Calculated properties

Compound  Symmetry  Case  Theory  Remark  IP [eV]
cubic I6Rb2Re (111) surface  Fm-3m  13.0 Å thick film  PBEsol  not the ground state  5.28
BaAl2S4  P4/nbm  (100) surface, 15.3 Å film  HSE06  -  6.93
In5PAsSb3  Imm2  (010) surface, 4.5 Å film  HSE06  -  5.13
rhombohedral AsCaLaSe (11-20) surface  R3m  10.7 Å thick film  r²SCAN  -  3.81
hexagonal AsBiK6 (11-20) surface  P-6m2  8.9 Å thick film  HSE06  -  2.71
monoclinic Cd3S4Se2Zn3 (100) surface  C2  6.0 Å thick film  LDA  -  5.98
rhombohedral CScSeY (11-20) surface  R3m  7.1 Å thick film  EV93  -  3.54
trigonal CdCl6IrRb (11-20) surface  P312  13.0 Å thick film  LDA  -  6.24
RaO  -  (11-20) film, about 12 Å thick  HSE06  -  2.57
AlBaGaTe4  -  (100) surface slab, ca. 8 Å thick, in the ordered crystal's own setting, outermost Te sites occupied by S  HSE06  -  5.92
PbAl2TiO6  C2/c  (001) surface, 8.3 Å film  HSEsol+SOC  -  6.74
monoclinic Se8Sn2Zr3 (110) surface  C2/m  6.7 Å thick film  HSE06  -  5.59